Calculated properties

With transition-state theory on r²SCAN+rVV10 (no better than guessing on published processes), we obtain for the initial uptake of (cyclopentadienyl)tris(dimethylamido)hafnium with no inhibitor on bare Pt(111) as against amorphous SiO₂ with 4.1 × 10¹⁴ OH/cm² (precursor at 10 Pa) (remark: this method missed its lab check on sticking probabilities; first steps on ideal surfaces, not a film's selectivity; one patch of a glass that a learned potential made; the slab has a lower form; this approach missed its lab check on selectivity; uptake on Pt(111) may be too high) an orders of magnitude by which uptake on Pt(111) is faster than on SiO₂ at 150 °C of 0.0, an orders of magnitude by which uptake on Pt(111) is faster than on SiO₂ at 250 °C of 0.0 and an orders of magnitude by which uptake on Pt(111) is faster than on SiO₂ at 350 °C of 0.0.